First-principles data

| compound | case | method | remark | result |
|---|---|---|---|---|
| cyclo[CH2CH2CHCHCH2CHCHCH]* + O* → cyclo[CH2CHCHCH2CHCHCHCH]* + OH* on Rh(100) | - | r2SCAN+rVV10//rev-vdW-DF2 | the same calculation in rev-vdW-DF2 missed its lab check | E_a relative to separately adsorbed reactants 0.92 eV |
| the reaction TiCpCl3* + H* → TiCpCl2* + HCl* on Al-terminated γ-TiAl(110) precovered with 6.6 H per nm² | 1.37 nm² cell | rev-vdW-DF2 | this method missed its lab check on clean surfaces' barriers; the layer rearranges into a lower form than its reference; the layer has a lower arrangement that the search missed; the path's real top is probably higher; only an estimate, as no saddle converged | E_a relative to separately adsorbed reactants 1.45 eV |
| reaction Ru(dmbd)(CO)3* + O* → Ru(CH3C(CH2)C(CH2)CH2)(CO)3* + OH* on Ru(10-15) precovered with 5.9 O per nm² | 1.69 nm² cell, dmbd: 2,3-dimethylbutadiene | r2SCAN+rVV10//rev-vdW-DF2 | the same calculation in rev-vdW-DF2 missed its lab check on clean surfaces' barriers; the search may have missed a lower arrangement of the layer | E_a relative to separately adsorbed reactants 1.60 eV |
| bimolecular surface reaction of Al(CH3)3Cl and NiCl adsorbates to Al(CH3)2Cl and Ni(CH3)Cl adsorbates on the (111) face of nickel | - | rev-vdW-DF2 | this method missed its lab check; a bond is so stretched that an adsorbate may be little more than its pieces; the path may rise further; the path may not begin at the reactant's pose; only an estimate, as no saddle converged | E_a relative to separately adsorbed reactants 0.13 eV |
| the reaction Al(CH3)3Cl* + CoCl* → Al(CH3)2Cl* + Co(CH3)Cl* on Co(0001) | - | rev-vdW-DF2 | this method missed its lab check; a bond is so stretched that an adsorbate may be little more than its pieces; the barrier may be far too high, as the path may not begin at the reactant's lowest pose; only an estimate, as no saddle converged; a reactant or product has no intact minimum | E_a relative to separately adsorbed reactants 0.49 eV |
| reaction MoH2Cp2* + O* → MoH2(cyclo[CCHCHCHCH])(Cp)* + OH* on Mo(110) | - | rev-vdW-DF2 | this method missed its lab check; an adsorbate's ring lies on the surface, and has nearly left its metal | E_a relative to separately adsorbed reactants 1.55 eV |
| the reaction AlH(CH3)2I* + Cu* → Al(CH3)2I* + CuH* on Al/Cu-terminated η2-CuAl(001) (axes b < c < a) | - | RPBE//rev-vdW-DF2 | the saddle is only one stage's, and another may be higher; the barrier may be too low, as DFT didn't follow the whole path; DFT didn't follow the whole path | E_a relative to separately adsorbed reactants 0.18 eV |
| surface step Ir(CH2CHCHCH2)* + O* → Ir* + CH2CHCH(CH2)O* on the Ir(100) surface | - | r2SCAN+rVV10//rev-vdW-DF2 | the same calculation in rev-vdW-DF2 missed its lab check; the saddle is only one stage's, and another may be higher; DFT didn't follow the whole path | E_a relative to separately adsorbed reactants 1.79 eV |
| reaction CuCl* + H* → Cu* + HCl* on Al-terminated θ-CuAl2(001) precovered with 19.2 H per nm² | slab cell with a surface area of 1.46 nm² | rev-vdW-DF2 | this method missed its lab check on clean surfaces' barriers; the surface itself rearranges; the layer rearranges into a higher form than its reference, and a lower one may exist | E_a relative to separately adsorbed reactants 2.26 eV; activation barrier for the back reaction starting from separately adsorbed products 0.96 eV |
| reaction HfCpNCl* + H* → HfCpN* + HCl* on Hf/N-terminated HfN(100) | - | r2SCAN+rVV10//rev-vdW-DF2 | the same calculation in rev-vdW-DF2 missed its lab check; only an estimate, as no saddle converged; a reactant or product has no intact minimum | E_a relative to separately adsorbed reactants 4.04 eV |
| the reaction CHCHCHCHCH* + O* → CHCHCHCHC* + OH* on Pt(111) | - | rev-vdW-DF2 | this method missed its lab check | E_a relative to separately adsorbed reactants 1.29 eV |
| reaction Zr(CH3O)* + H* → Zr* + CH3OH* on Al-terminated D023-ZrAl3(110) | - | r2SCAN+rVV10//rev-vdW-DF2 | the same calculation in rev-vdW-DF2 missed its lab check; the saddle is only one stage's, and another may be higher; DFT didn't follow the whole path | E_a relative to separately adsorbed reactants 2.19 eV |